formula & case & theory & remark & result \\
\hline
amorphous ternary oxide containing indium and zinc in a mole ratio of 1 to 5 & Zn atom (bonded to 4 O; 4.00 Å from the defect) at an O vacancy (charge +2; the missing O was bonded to 4 Zn; nearest metals Zn at 1.9 Å, Zn at 1.9 Å, Zn at 2.1 Å, Zn at 2.3 Å and Zn at 3.4 Å) & HSE06 on r2SCAN geometries & such values missed their lab check; a learned potential made the glass; includes a lasting rearrangement of the glass & electric quadrupole interaction constant C_Q(⁶⁷Zn) 14.2 MHz \\
single N adatom on uncoated RuO₂(110) & - & r2SCAN+rVV10 & this method missed its lab check on barriers; the adatom is metastable, as it's lower once it enters or rearranges the surface; the slab's magnetism may be an artefact & adatom migration barrier for hopping in the most favourable direction 1.592 eV; activation energy for adatom hopping in the second easiest direction 1.689 eV \\